TiCrIr6 (space group P-6m2), Au substituting for Ir (site 2 of 2), 1 in 18 by r2SCAN+rVV10 => electronic density of states near the Fermi level (within about 0.4 eV) 0.577 states/eV per atom
SSc2Se5Zr2 (space group Pm) by PBEsol => electronic density of states near the Fermi level (within about 0.4 eV) 0.304 states/eV per atom, G_VRH 36.12 GPa, polycrystalline Young's modulus (Hill) 86.10 GPa, highest zone-center phonon frequency of the computed cell 319.9 cm^-1, ΔE_mix vs. P-6c2 ScZrSe3 and P-6c2 ScZrS3 2.221 meV atom⁻¹, isotropic Poisson ratio (VRH) 0.192
BaNi3Zn2 (space group P6/mmm), neutral Ba vacancy, 36-atom cell by HSE06 => electronic density of states near the Fermi level (within about 0.4 eV) 0.291 states/eV per atom
Ru4Pd2Ni2Si7Ge (space group Cm) by r²SCAN => electronic density of states near the Fermi level (within about 0.4 eV) 0.294 states/eV per atom, ΔE_mix vs. Pm Ru2PdNiGe4 and Pm Ru2PdNiSi4 6.412 meV atom⁻¹